DFT results

* As2Te3 (P21/m): HSE06+D3 calculated bandgap energy 0.33 eV; vs measured: As2Te3 (C2/m): band gap 1.0 eV (298 K)
* Ga₄Mn₃(311̄) surface (C2/m, monoclinic): DFT (r2SCAN) work function Φ 4.33 eV